Computed values

Compound, Symmetry, Theory, Result
Li4ScTaO6, Immm, "at 0 K, the Pockels tensor", maximum rij^S 0.00 pm/V; largest clamped electro-optic figure of merit n³r/ε with ε along the field 0.00 pm/V; clamped n³r along the optimal direction 0.0 pm/V
BaPbAlTaO6, F-43m, "at 0 K, r2SCAN", maximum rij^S 49.69 pm/V; clamped n³r along the optimal direction 572.9 pm/V; largest clamped electro-optic figure of merit n³r/ε with ε along the field 3.77 pm/V
hemimorphite (Zn4Si2O7(OH)2·H2O), -, "at 0 K, r2SCAN+rVV10", maximum rij^S 0.91 pm/V; maximum clamped electro-optic figure of merit n³r 4.0 pm/V; n³r^S/ε in the optimum orientation (ε ∥ applied field) 0.74 pm/V
SnWO4, "Cc, monoclinic", "at 0 K, r2SCAN", maximum rij^S 6.21 pm/V; clamped n³r along the optimal direction 56.3 pm/V; largest clamped electro-optic figure of merit n³r/ε with ε along the field 5.42 pm/V
NaNbSi2O7·3H2O, "P1, triclinic", "at 0 K, r2SCAN", maximum rij^S 25.85 pm/V; n³r^S/ε in the optimum orientation (ε ∥ applied field) 11.31 pm/V; maximum clamped electro-optic figure of merit n³r 149.9 pm/V
Sr2SnB6S12, "Cc, monoclinic", "at 0 K, r2SCAN", maximum rij^S 13.33 pm/V; clamped n³r along the optimal direction 93.3 pm/V; largest clamped electro-optic figure of merit n³r/ε with ε along the field 13.08 pm/V
rhombohedral BaTiO3, R3m, "at 0 K, LDA", maximum rij^S 51.40 pm/V; maximum clamped electro-optic figure of merit n³r 789.9 pm/V; largest clamped electro-optic figure of merit n³r/ε with ε along the field 11.80 pm/V
RbPbF3, R3c, "at 0 K, r2SCAN", maximum rij^S 9.79 pm/V; clamped n³r along the optimal direction 42.1 pm/V; largest clamped electro-optic figure of merit n³r/ε with ε along the field 3.52 pm/V
irarsite (IrAsS), "P213, cubic", "at 0 K, r2SCAN+rVV10", maximum rij^S 0.11 pm/V; maximum clamped electro-optic figure of merit n³r 5.6 pm/V; n³r^S/ε in the optimum orientation (ε ∥ applied field) 0.33 pm/V
Y2Ti3O9, "Cc, monoclinic", "at 0 K, r2SCAN", maximum rij^S 23.08 pm/V; clamped n³r along the optimal direction 262.3 pm/V; largest clamped electro-optic figure of merit n³r/ε with ε along the field 6.50 pm/V
CsSnF3, "R3m, rhombohedral", "at 0 K, r2SCAN", maximum rij^S 5.27 pm/V; maximum clamped electro-optic figure of merit n³r 23.2 pm/V; n³r^S/ε in the optimum orientation (ε ∥ applied field) 1.94 pm/V
CsMoO3(IO3), "Pna21, orthorhombic", "at 0 K, r2SCAN", maximum rij^S 34.09 pm/V; n³r^S/ε in the optimum orientation (ε ∥ applied field) 14.31 pm/V; maximum clamped electro-optic figure of merit n³r 264.7 pm/V
CsPbClF2, "P4mm, tetragonal", "at 0 K, r2SCAN", maximum rij^S 27.50 pm/V; clamped n³r along the optimal direction 171.1 pm/V; largest clamped electro-optic figure of merit n³r/ε with ε along the field 6.84 pm/V
BaI4, "P-1, triclinic", "at 0 K, the Pockels tensor", maximum rij^S 0.00 pm/V; n³r^S/ε in the optimum orientation (ε ∥ applied field) 0.00 pm/V; maximum clamped electro-optic figure of merit n³r 0.00 pm/V
SrCdGeSe4, "Ama2, orthorhombic", "at 0 K, r2SCAN+rVV10", maximum rij^S 3.31 pm/V; clamped n³r along the optimal direction 47.0 pm/V; largest clamped electro-optic figure of merit n³r/ε with ε along the field 5.11 pm/V
LiGeTaO5, Cc, "at 0 K, r2SCAN", maximum rij^S 21.05 pm/V; clamped n³r along the optimal direction 164.0 pm/V; largest clamped electro-optic figure of merit n³r/ε with ε along the field 5.68 pm/V
YBiAl2Se6, "Pm, monoclinic", "at 0 K, r2SCAN+rVV10", maximum rij^S 5.97 pm/V; clamped n³r along the optimal direction 100.4 pm/V; largest clamped electro-optic figure of merit n³r/ε with ε along the field 5.97 pm/V
PbGeS3, "Cc, monoclinic", "at 0 K, r2SCAN", maximum rij^S 11.34 pm/V; maximum clamped electro-optic figure of merit n³r 172.6 pm/V; largest clamped electro-optic figure of merit n³r/ε with ε along the field 12.31 pm/V
KTi3TaO9, "Pmn21, orthorhombic", "at 0 K, r2SCAN", maximum rij^S 30.14 pm/V; clamped n³r along the optimal direction 291.1 pm/V; largest clamped electro-optic figure of merit n³r/ε with ε along the field 5.68 pm/V
NaIrPbH6, "F-43m, cubic", "at 0 K, r2SCAN", maximum rij^S 26.43 pm/V; clamped n³r along the optimal direction 304.4 pm/V; largest clamped electro-optic figure of merit n³r/ε with ε along the field 12.79 pm/V
NaThMnH6, "F-43m, cubic", "at 0 K, r2SCAN", maximum rij^S 11.28 pm/V; clamped n³r along the optimal direction 198.9 pm/V; largest clamped electro-optic figure of merit n³r/ε with ε along the field 11.87 pm/V
Ca2PbMoO6, "Pc, monoclinic", "at 0 K, r2SCAN", maximum rij^S 14.01 pm/V; clamped n³r along the optimal direction 164.2 pm/V; largest clamped electro-optic figure of merit n³r/ε with ε along the field 7.12 pm/V
CsBe2(BO3)F2, "R32, rhombohedral", "at 0 K, r2SCAN", maximum rij^S 0.42 pm/V; largest clamped electro-optic figure of merit n³r/ε with ε along the field 0.29 pm/V; clamped n³r along the optimal direction 1.5 pm/V
CsBa(CO3)F, P-6m2, "at 0 K, r2SCAN", maximum rij^S 4.28 pm/V; clamped n³r along the optimal direction 17.2 pm/V; largest clamped electro-optic figure of merit n³r/ε with ε along the field 2.08 pm/V